Calculated properties

Compound & Space group & Functional & Result \\
\hline
Hf3PdSb7 & Pnma & r2SCAN & volume 23.2 Å3/atom \\
tetragonal Zr$_{2}$WSi$_{2}$ & #127 & r2SCAN & CIELAB lightness L* 76; CIE 1976 a* coordinate 0.00; yellowness (b*) 2; colour coordinate C* (CIELAB) 2 \\
tetragonal YbGa$_{4}$ & #139 & r2SCAN & Yb 5d orbital occupancy per atom 1.7; E$_{F}$-referenced center of mass of the occupied Yb 5d partial DOS -4.25 eV; Yb 4f orbital occupancy per atom 13.8; E$_{F}$-referenced center of mass of the occupied Yb 4f partial DOS -0.46 eV; Ga 4s orbital occupancy per atom 1.0; E$_{F}$-referenced center of mass of the occupied Ga 4s partial DOS -7.06 eV \\
Sr4Te3I2 & C2/m & r2SCAN+rVV10 & ΔE$_{f}$ -1.96 eV per atom \\
rhombohedral Y$_{3}$Zn$_{2}$Al$_{7}$ & #166 & r2SCAN & unscreened intraband plasma energy 3.13 eV; energy of the lowest plasmon mode 14.37 eV; plasmonic quality factor −ε$_{1}$/ε$_{2}$ at 633 nm 0.14; solar absorptivity of the opaque material 36 %; daylight transmission at 10 nm thickness 15 %; spectral width of the indefinite-permittivity range 0.00 eV \\
Bi5Nb3O15 & Pnc2 & r2SCAN+rVV10 & O 2p orbital occupancy per atom 4.9; occupied O 2p band centre relative to the VBM -2.91 eV \\
CuNbSe2 & P63mc & HSE06 & calculated minimum direct band gap 1.45 eV; calculated fundamental gap including spin–orbit effects 0.26 eV; calculated min. direct gap (incl. SOC) 1.42 eV \\
trigonal CaLaAl$_{2}$Si$_{2}$ & #164 & r2SCAN & average interband contribution to Im(ε) in the 800–2500 nm range 22 \\